crystal	space group	case	functional	remark	result
Al5P3As2	Cm	at 2 GPa	DFT-HSE06	-	computed direct band gap 2.504 eV
ordered In0.2Al0.8P0.8As0.2	No. 160	+2% uniaxial strain along [1-100]	SCAN	-	computed direct band gap 2.259 eV
MgCd2Zn2O5	R3m	+2% biaxial strain in the (10-10) plane	AM05	-	computed direct band gap 0.282 eV
MgZrIrIn	No. 216	+1.5% uniaxial strain along [110]	TM	-	computed direct band gap 1.342 eV
CdHg2ZnS4	Cm	-	TASK	-	computed direct band gap 1.446 eV
NaBiHf2O6	Imm2	-	HISS+SOC	-	computed direct band gap 4.752 eV; harmonic mean of the directional hole effective masses 1.503 m_e; Hill-averaged shear modulus GH 86.89 GPa; Young's modulus (Voigt–Reuss–Hill average) 214.8 GPa; ν (Hill average) 0.236; vL (polycrystal) 5.393 km/s
ordered ZnS0.5Se0.25Te0.25	No. 160	-	DFT-HSE06	-	computed direct band gap 1.243 eV; harmonic mean of the directional hole effective masses 0.314 m_e
GaAl5P6	P-4m2	-	GW (G0W0 from HSE06)	-	computed direct band gap 2.478 eV
Ca4PSbBr2	No. 10	on the lattice of Ca4PAsBr2	HISS	-	computed direct band gap 1.562 eV
ordered In2STe1.5Se0.5	No. 1	+2% biaxial strain in the (010) plane, other dimensions held	DD-RSH-CAM	-	computed direct band gap 2.215 eV
Mg2Mo3O8	No. 186	-	HISS	doubtful: the cells may differ in a second way, such as a distortion that only some of them made, so their differences needn't come from the stated change	computed direct band gap 2.510 eV
YScAl2N4	P2/m	-	DFT-HSE06	-	computed direct band gap 1.738 eV